{"formula": "clean copper (111) surface", "case": "reaction Ru(EtCp)2 → C14H17Ru* + H* (by C-H scission; Ru(EtCp)2 = bis(ethylcyclopentadienyl)ruthenium) at a full inhibitor layer of butanethiol (bound by BuSH → C4H9S* + ½ H2; 6.1 per nm²), 10 Pa gas pressure, 1.48 nm² cell", "xc": "transition-state theory on rev-vdW-DF2//r2SCAN+rVV10", "remark": "not checked against measurements; a surface atom is drawn up, over an unknown barrier; from a constrained structure, not a true saddle; with estimated vibrations", "Arrhenius activation energy referenced to the adsorbed state at 250 °C [eV]": 3.20, "log10(k/s⁻¹) from the adsorbed state at 250 °C": -16.9, "log10 of the reaction probability per surface collision at 250 °C": -32.2}
{"formula": "polar orthorhombic (Pca21) HfO2 with Mg on 3.12% of the cation sites and compensating vacancies on 1.56% of the O sites", "case": "(111) film at +3% biaxial strain, one quasi-random Hf31MgO63 cell, uniform polarization reversal through the tetragonal structure", "xc": "r2SCAN+rVV10", "remark": "not checked against measurements; the tetragonal structure is no minimum here, so the path may pass by others", "polarisation switching barrier [meV per formula unit]": 34.8, "ΔE(reversed − initial), same dopant site occupancy [meV per formula unit]": 4.7, "switched charge density along c divided by two (Ps) [μC/cm²]": 40.5, "projection of the spontaneous electric polarisation onto the film normal [μC/cm²]": 22.8}
{"formula": "rhombohedral MoS2", "case": "substitutional Y impurity at the Mo site", "xc": "HSE06", "remark": "a charge may not be stable; not checked against measurements", "(2-/3-) triple acceptor level above the valence band [eV]": 1.15, "(2-/3-) triple acceptor level below the conduction band [eV]": 0.18}
{"formula": "the aqueous oxidation of the Si-H bond of Si(OSiH3)3-H (a cluster model of silicon's native oxide) by ClO⁻", "case": "3 further explicit waters, etchant at 1 mol/L, multistep oxidation", "xc": "ωB97M-V/SMD//B3LYP-D4", "remark": "this method missed its lab check", "ΔG of the reactant complex vs. separated reactants (25 °C) [kJ/mol]": 39.8, "ΔG of TS1 for Si-O bond formation at 25 °C with respect to the separate reactants [kJ/mol]": 42.0, "Gibbs energy of the addition intermediate at 25 °C measured from the isolated reactants [kJ/mol]": 30.4, "Gibbs energy of the second transition state relative to the separated reactants (H-O forms, Si-H breaks and O-Cl breaks, 25 °C) [kJ/mol]": 70.8, "ΔGPC relative to isolated reactants (T = 25 °C) [kJ/mol]": -403.8}
{"formula": "SiCl on Si-terminated NiSi2(111)", "xc": "optB88-vdW//rev-vdW-DF2", "remark": "the same calculation in rev-vdW-DF2 missed its lab check", "formation energy w.r.t. SiH4(g) + HCl(g) + H2(g) [eV]": -0.86}
{"formula": "zinc-blende GaAs", "sg": "F-43m", "case": "vacancy of As next to a vacancy of Ga, charge +1, spin 1/2, about Cs symmetry", "xc": "r2SCAN on HSE06 geometries", "remark": "sensitive to the k-mesh", "net spin magnetization summed over all As sites [electrons]": 0.86, "net spin magnetization summed over all Ga sites [electrons]": 0.14}
{"formula": "fully strained (unrelaxed in-plane) epitaxial Ni layer on Al(100)", "xc": "rev-vdW-DF2", "remark": "the same calculation in r2SCAN+rVV10 missed its lab check on wetting", "incremental formation energy per atom of layer 1 vs. unstrained bulk metal (negative values indicate wetting) [eV]": -0.16, "layer-resolved formation energy per atom, ML 2, relative to unstrained bulk metal [eV]": 0.42, "layer-resolved formation energy per atom, ML 3, relative to unstrained bulk metal [eV]": 0.01, "γ(1 ML/substrate) − γ(bare substrate), with μ_metal = E_bulk [J/m²]": -0.31, "burial energy per atom of the first monolayer, below the substrate's top layer [eV]": -0.91}
{"formula": "gas-phase reaction cyclo[CH(SiI3)CHCHCHCH] → cyclo[CH(SiI2)CHCHCHCH] + I", "xc": "a collision-limit estimate on r2SCAN-D4//PBE0-D3(BJ) with Lindemann falloff", "remark": "not checked against measurements", "log10(k_max / s⁻¹) at 300 °C in 100 Pa N2, with k_max an upper bound on the rate constant": -7.4}
{"formula": "step HI* + Cl* → HCl* + I* on the (0001) facet of Co", "xc": "r2SCAN+rVV10//rev-vdW-DF2", "remark": "not checked against measurements", "reaction energy for separately adsorbed reactants and products [eV]": -0.18}
{"formula": "Cl on O's site in amorphous InGaZnO4 (cooled at 3 K/ps)", "case": "at an O site originally bonded to Zn at 1.99 Å, In at 2.03 Å, In at 2.05 Å", "xc": "r²SCAN", "remark": "a learned potential made the glass; not checked against measurements; one site in one model; in a larger cell the conduction band may take its electrons; includes a lasting rearrangement of the glass", "(+/-) transition level below the conduction band [eV]": -0.92}
{"formula": "O at the asymmetric 35.4° grain boundary (1 -4 1)/(-11 -4 5) (Σ27) in bcc Mo", "case": "lowest arrangement found, 1.58 solute atoms per nm²", "xc": "r²SCAN", "remark": "the solute changed the boundary's structure", "smallest distance between an oxygen atom and any molybdenum atom [Å]": 2.03, "average Bader charge of the O solute atoms [e]": -1.19, "average Voronoi volume of the O solute atoms [Å³]": 12.2}
{"formula": "GaN", "case": "substitutional Mn impurity at the Ga site, minimum-energy configuration at every charge state", "xc": "DD-r2SCAN", "remark": "not checked against measurements", "(+/0) donor level above the valence band [eV]": 1.07, "linear pressure coefficient of ε(+1/0) − E_VBM [meV/GPa]": 10, "pressure coefficient of the (+1/0) transition level relative to the conduction band, as depth below the CBM [meV/GPa]": 28}
{"formula": "α-In2Se3 monolayer", "case": "+4% equibiaxial strain, relaxation seeded with a polar structure, top/bottom metal coordination 6/4", "xc": "r2SCAN+rVV10", "remark": "not checked against measurements", "shortest In-Se bond distance (In coordination number 4) [Å]": 2.52, "max d(In-Se) for CN(In) = 4 [Å]": 2.68, "shortest In-Se bond distance (In coordination number 6) [Å]": 2.72, "max d(In-Se) for CN(In) = 6 [Å]": 2.92}
{"formula": "gas-phase reaction [BaI2]2 → 2 BaI2", "xc": "CCSD(T)//PBE0-D3(BJ)", "remark": "not checked against measurements", "ΔH_diss at 298 K [kJ/mol]": 222.0}
{"formula": "F on O's site in amorphous Ga2O3", "case": "at an O site originally bonded to Ga at 1.82 Å, Ga at 1.91 Å, Ga at 1.95 Å, Fermi level at the conduction band minimum, against ½F2 and ½O2", "xc": "HISS", "remark": "a learned potential made the glass; not checked against measurements; one site in one model; the ion has left its site, so it's more like an interstitial near a neutral vacancy", "formation energy in charge state -1 [eV]": 0.46}
{"formula": "Sb_Ga defect in a free-standing GaTe monolayer", "xc": "rev-vdW-DF2", "remark": "such values missed their lab check", "(2+/+) double donor level above the valence band [eV]": -0.36, "(2+/+) double donor level below the conduction band [eV]": 1.81, "Fermi-level position of the +2/+1 charge-state transition, with the vacuum level as zero [eV]": -5.86, "(+/0) donor level above the valence band [eV]": 0.24, "(+/0) donor level below the conduction band [eV]": 1.21, "Fermi-level position of the +1/0 charge-state transition, with the vacuum level as zero [eV]": -5.26}
{"formula": "gas-phase reaction HfCl4 + Si(OSiH3)3 → HfCl3 + SiCl(OSiH3)3", "case": "second reactant: a molecular model of an E′ centre, which is a threefold Si with an unpaired electron; surface modeled: silica", "xc": "PBE0-D3(BJ)//ωB97X-D3(BJ)", "remark": "not checked against measurements; strong spin-orbit coupling is left out", "ΔH_rxn at 298 K [kJ/mol]": 3.9}
{"formula": "GdScO3 crystallized in a perovskite lattice", "case": "(001) epitaxial film at a biaxial misfit strain of -3%, P21/m phase", "xc": "LDA", "remark": "not checked against measurements", "energy of the strained cell relative to the stress-free cell [meV per formula unit]": 109.7, "mean biaxial stress (negative if compressive) [GPa]": -10.1}
{"formula": "vapor-phase conversion of IrCl(CO)2 into Ir(SiH3)2Cl(CO)2 via Si2H6 oxidative addition", "xc": "PBE0-D3(BJ)//ωB97X-D3(BJ)", "remark": "the same calculation in ωB97M-V missed its lab check on transition metals' reaction enthalpies", "ΔH_rxn at 298 K [kJ/mol]": -153.3}
{"formula": "monoclinic (P21/c) HfO2 with Mg on 6.25% of the cation sites and compensating vacancies on 3.12% of the O sites", "case": "stress-free, one quasi-random Hf30Mg2O62 cell", "xc": "HSE06 on r2SCAN+rVV10 geometries", "remark": "not checked against measurements", "relative energy with respect to the ferroelectric Pca2_1 phase [meV per formula unit]": -70.7}
{"formula": "the gas-phase dissociation Mo(NtBu)(NH2)2 → Mo(NH2)2 + NtBu", "xc": "B2GP-PLYP-D3(BJ)//ωB97X-D3(BJ)", "remark": "not checked against measurements; a ground state's spin is unsure", "energy required to break the bond at T = 0 K [eV]": 4.99}
{"formula": "the reaction Ta(NH2)Br4* → TaBr4* + NH2* on N-terminated ε-TaN(10-11)", "xc": "harmonic transition-state theory on rev-vdW-DF2", "remark": "this method missed its lab check on barriers; only an estimate, as no saddle converged; a reactant or product has no intact minimum", "log10 of the backward rate constant in site⁻¹ s⁻¹ at 300 °C and unit coverages": -3.2}
{"formula": "a-Al2O3 on a-InGaZn4O7", "case": "O atom (bonded to 2 Al at 1.75 to 1.84 Å and 2 Zn at 2.01 to 2.12 Å; 0.1 Å into the amorphous Al2O3 from the interface) in a stack", "xc": "r2SCAN ΔSCF on HSE06 geometries", "remark": "atoms' shifts narrowly missed their lab check; one small model of the interface; includes this model's interface dipole", "core-level shift (CLS) of O 1s from its mean binding energy at interior sites of the amorphous InGaZn4O7 [eV]": 0.45}
{"formula": "silicon (001) (clean, 2x1 reconstruction)", "case": "band of the symmetric Si-H stretch of SiH3 bonded to Si (one mode per cell) at the reacting site after the step SiH4(g) → SiH3* + H* (at the two atoms of one dimer (bare Si and bare Si)), slab model with a cell area of 2.4 nm²", "xc": "PBEsol", "remark": "not checked against measurements; the product may have lower forms; rough, from few k-points", "sum of the two in-plane components of the infrared intensity per cell [km/mol]": 48}